vdW-DF-cx predicts that chromium gallium carbide (P63/mmc, #194) (remark: in its own antiferromagnetic order) has a net spin moment of 0.00 μB per atom. optB88-vdW gives MnP-type iridium monosilicide (Pnma, #62) a net spin moment of 0.00 μB per atom. LAK predicts that V5Ge3 (I4/mcm, #140) (remark: in its own antiferromagnetic order) has a net spin moment of 0.00 μB per atom. HSEsol predicts that GdIn3 (Pm-3m, #221) (remark: in its own antiferromagnetic order) has a net spin moment of 0.00 μB per atom. MS2 gives trinickel tetrasulfide (Fd-3m, #227) a net spin moment of 0.00 μB per atom. B3LYP gives lutetium nickel borocarbide (I4/mmm, #139) a net spin moment of 0.00 μB per atom. r2SCAN+rVV10 gives BaEu2ZnO5 (Pnma, #62) a net spin moment of 1.33 μB per atom. HSEsol gives fluorite europium(II) fluoride (remark: in its own antiferromagnetic order) a net spin moment of 0.00 μB per atom. rVV10 gives YGa (Cmcm, #63) a net spin moment of 0.00 μB per atom. MS2 predicts that hexagonal cerium(III) oxide (remark: in its own antiferromagnetic order) has a net spin moment of 0.00 μB per atom. GGA-PBE gives Li3NiCoMnO6 (C2, #5) (remark: in its own antiferromagnetic order) a net spin moment of 0.00 μB per atom. revPBE+D3 gives CdI2-type manganese(II) iodide (remark: D3 may have made this false; in its own antiferromagnetic order) a net spin moment of 0.00 μB per atom. BLYP gives GdAgGe (P-62m) a net spin moment of 2.33 μB per atom. HSE predicts that spherocobaltite (cobalt carbonate) (remark: in its own antiferromagnetic order) has a net spin moment of 0.00 μB per atom. SCAN gives MoPt2-type VPt2 (Immm, #71) (remark: in its own antiferromagnetic order) a net spin moment of 0.00 μB per atom. r2SCAN+rVV10 predicts that bunsenite (nickel oxide) (remark: in its own antiferromagnetic order) has a net spin moment of 0.00 μB per atom. HSEsol predicts that LuCo3B2 (P6/mmm, #191) has a net spin moment of 0.05 μB per atom. HSE predicts that crednerite (CuMnO2) (remark: in its own antiferromagnetic order) has a net spin moment of 0.00 μB per atom. r2SCAN0 gives zircon-type yttrium chromate(V) (remark: in its own antiferromagnetic order) a net spin moment of 0.00 μB per atom. OFR2 gives CsCl-type TiFe a net spin moment of 0.00 μB per atom. MS2 predicts that C15 TaCo2 (remark: in its own antiferromagnetic order) has a net spin moment of 0.00 μB per atom. B3LYP predicts that hauerite (manganese disulfide) (Pa-3, #205) (remark: in its own antiferromagnetic order) has a net spin moment of 0.00 μB per atom. GGA-PBEsol gives rock-salt gadolinium arsenide a net spin moment of 3.49 μB per atom. PBE+D3 predicts that C14 TiCr2 (P63/mmc, #194) has a net spin moment of 0.00 μB per atom. rev-vdW-DF2 gives Sc5Ga3 (P63/mcm, #193) a net spin moment of 0.00 μB per atom. optB86b-vdW gives LiEuPSe4 (Ama2, #40) (remark: in its own antiferromagnetic order) a net spin moment of 0.00 μB per atom. revPBE predicts that berthierite (FeSb2S4) (Pnma, #62) (remark: it relaxed far from the starting structure; in its own antiferromagnetic order) has a net spin moment of 0.00 μB per atom. HSE06+D3 predicts that fluorite-type lanthanum dihydride has a net spin moment of 0.00 μB per atom. rVV10 gives V2CAs MAX phase a net spin moment of 0.00 μB per atom. LDA predicts that Ti4O7 (P-1) has a net spin moment of 0.00 μB per atom. LDA predicts that kotoite-type nickel orthoborate (remark: in its own antiferromagnetic order) has a net spin moment of 0.00 μB per atom. r²SCAN gives B20 iron germanide (P213, #198) (remark: in its own antiferromagnetic order) a net spin moment of 0.00 μB per atom. In experiments on it, the saturation moment per atom is 0.5 μB (B20, bulk, field-saturated helimagnet).